Task: estimate the HSE06 result for Nb2Si25C27 (Imm2) (close pair).
Answer: calculated largest energy gap near the Fermi level 1.609 eV and calculated occupied-unoccupied gap 0.640 eV

Task: estimate the HSEsol result for the (111) surface plane of Fe3As (Pm-3m, no. 221) (film 6.2 angstroms in thickness) (remark: doubtful).
Answer: workfunction 4.48 eV